First-principles data

Task: estimate the r2SCAN+rVV10 result for perovskite-type SrTiO$_3$ in which calcium replaces 4 of the strontium atoms and zirconium replaces 4 of the titanium atoms in 8 formula units (SQS, no configurational averaging, zero stress, space group: P1, pseudocubic axes: a ≤ b ≤ c) (remark: not checked against measurements; the perovskite cell's tilts and polarity may come from its cation order).
Answer: mean octahedron–anion–octahedron bond angle 155.1 degrees and maximum lattice angle deviation from 90° 0.6 degrees